[optB88-vdW] Ca2AuCu4As3 (P-4m2) (remark: doubtful: it includes the strain energy of another functional's geometry): ΔHf = -0.49 eV per atom